Simulation summary

Compound	Symmetry	System	Functional	Longest As bond length in the first coordination shell [Å]	Average transverse strain [%]
As2Se3	C2/m	-1.5% uniaxial strain along [100]	r2SCAN+D3(BJ)	2.826	0.118